First-principles data

a-Si3N4 with an areal density of 4.3 per nm² for NH2 and 4.3 per nm² for NH, reaction C2H5S2* → C2H4S + S* + H* at a full inhibitor layer of 1,2-ethanedithiol (bound by ethanedithiol + NH2* → C2H5S2* + NH3; 3.4 per nm²), 1.16 nm² cell / rev-vdW-DF2//r2SCAN+rVV10 (remark: r2SCAN+rVV10 missed its lab check on layers' densities and losses; its edge-sharing tetrahedra may be unusually reactive; one patch of a glass that a learned potential made; other bonds change too; the reference surface relaxed to a lower form; the slab has a lower form) / activation barrier 2.08 eV / reaction energy (to the adsorbed products) 0.89 eV / reaction energy (to the separated products) 1.43 eV / desorption energy of the gaseous product 0.54 eV
amorphous SiO2 slab bearing 4.1 surface Si-CH3 groups per nm², reaction RuO4 → RuO4 (which only trades O with the surface, and is left with no bond to it), 1.45 nm² cell / ωB97M-V//r2SCAN+rVV10 (remark: r2SCAN+rVV10 missed its lab check on barriers; a lower path may exist; a lower, reacted state exists; its electronic state is in doubt; may include the release of crowding strain; one patch of a glass that a learned potential made; the saddle may be that of another motion; the slab may have a lower form) / activation barrier (from the adsorbed state) 2.65 eV
Cl-covered Si(110), reaction AsH3(g) + Cl* → AsH2* + HCl(g) (exchange with a surface group; the two bonds swap partners) at a surface Si atom, 1.25 nm² cell / RPBE//r2SCAN+rVV10 (remark: not checked against measurements; includes the strain of a crowded layer) / activation barrier (from the adsorbed state) 4.01 eV / transition-state energy (relative to the separated reactants) 4.13 eV
amorphous HfO2 with 6.7 OH per nm², reaction OH* + Si(nBu)(OH)3 → C4H11O3Si* + H2O (Si(nBu)(OH)3 = butyltrihydroxysilane), 1.19 nm² cell / rev-vdW-DF2//r2SCAN+rVV10 (remark: r2SCAN+rVV10 missed its lab check on barriers; a lower path may exist; one patch of a glass that a learned potential made) / activation barrier (from the adsorbed state) 0.49 eV / transition-state energy (relative to the separated reactants) -1.15 eV
adsorbate-free Si0.5Ge0.5(100) with p(2×2) dimer buckling, reaction SiH3Me → SiH2Me* + H* (SiH3Me = methylsilane), 1.22 nm² cell / rev-vdW-DF2//r2SCAN+rVV10 (remark: r2SCAN+rVV10 missed its lab check on barriers; a lower path may exist; one random arrangement of the alloy) / activation barrier (from the adsorbed state) 0.45 eV / transition-state energy (relative to the separated reactants) -0.04 eV
hydroxylated α-Al2O3(0001) with 15.3 bridging OH/nm², reaction O-H* + HfCl4 → O-HfCl3* + HCl (first ligand exchange), 1.37 nm² cell / ωB97M-V//r2SCAN+rVV10 (remark: r2SCAN+rVV10 missed its lab check on barriers) / activation barrier (from the adsorbed state) 1.20 eV / transition-state energy (relative to the separated reactants) -1.65 eV